Q: What does the relaxation of a second structure type (r2SCAN) give for silver(I) iodide (F4̄3m)?
A: The computed Kohn–Sham gap of the NaCl-type polymorph relative to the original structure is -0.63 eV and the ΔV/V0 (original phase → B1) is -19.1 %.